First-principles data

Crystal  System  Method  Remark  Result
InCp adsorbed on hydroxylated wurtzite ZnO(10-10), with 3.0 terminal OH, 3.0 bridging OH and 3.0 H2O per nm²  coverage 0.75 per nm², intact  r2SCAN+rVV10  -  surface deformation energy 0.04 eV; distortion energy of the adsorbate, E$_{dist}$,ads 0.00 eV; interaction energy between the distorted adsorbate and distorted surface -0.59 eV; nonlocal vdW term of the adsorption energy -0.31 eV
La on Zr's site in a stack of orthorhombic Hf0.5Zr0.5O2 between TiN(111) electrodes  2.5 Å from the electrode's outer plane at interface 1, at a site bonded to 6 O, 6.3×10¹³ per cm²  LAK  one site in one model; unstable Bader basins  electron transfer to the electrode from the defect (QTAIM/Bader), number of electrons 0.24; Bader partial charge of La 1.92 e